DFT results

clean W(100), one impact of a neutral 8 eV He atom, incident along the normal, on a line that passes 0.70 Å from W at the top and 1.57 Å from W 1.5 Å below the top, slab at 0 K by r²SCAN molecular dynamics (remark: one trajectory, not a mean) → deepest penetration of the helium projectile beneath the uppermost slab atom (negative if it stays above that atom) -0.98 Å, smallest projectile–W internuclear distance during the collision 1.29 Å, maximum E_recoil over all W atoms of the slab 0.34 eV